crystal, space group, system, measured, method, remark, result
In2Al3AsSb4, Cm, "neutral Sb-on-Al antisite (site 1 of 3), 30-atom cell", -, PBE, -, mean outward shift of the defect site's first shell of neighbours 0.252 Å; largest shift of a host atom 0.261 Å
magnesium silicon arsenide, R-3m, "neutral vacant Mg site, 52-atom cell, from the pure elements", -, SevenNet-0 (machine-learned potential), -, defect formation energy 0.71 eV
Ag, Fm-3m, "(111) surface, 4.7 Å film", "Ag (Fm-3m): mean surface energy 1.1 J/m² (solid-vapour, at the melting point)", SCC-DFTB (tight binding), -, surface energy 1.01 J/m²
WTa2, Fmmm, -, -, PBE, -, density of states within about 0.2 eV of the Fermi level 0.907 states/eV per atom
ordered Hf0.5Zr0.5O2, Pc, -, -, PBE, -, lattice constant a 5.166 Å; lattice constant b 5.217 Å; lattice constant c 5.351 Å; β of the conventional cell 99.66 °
ordered Sr0.5Ca0.5TiO3, I-42m, "Ba replacing Sr, 1 in 4", -, r2SCAN+D3(BJ), -, substitution energy 0.60 eV
ordered SrZr0.75Ti0.25O3, Im-3m, -, -, PBE, doubtful: the cell and its end members may not have kept one structure, energy of mixing from SrTiO3 and SrZrO3 in the Pm-3m structure 12.08 meV/atom
In5GaAs3P3, Pm, -, -, WC, -, mean electron mass 0.03 electron masses
Na2TaNbO6, R3, "neutral Nb vacancy, 40-atom cell", -, RPBE, -, net spin moment of the cell 5 μB; largest spin moment on one atom 0.671 μB
NaLiNb2Br12, Pc, -, -, PBE+D3(BJ), without LO-TO splitting, top optical phonon 287 cm⁻¹
ordered Cu2ZnHf0.5Ti0.5Se4, C2, -, -, PBE, -, energy of formation -0.64 eV per atom
TiNbSi2, Immm, -, -, PBE, -, lattice constant a 3.575 Å; lattice constant b 4.540 Å; lattice constant c 7.537 Å; density 5.347 g/cm³; mean distance to the nearest neighbour 2.585 Å; shortest distance between two atoms 2.573 Å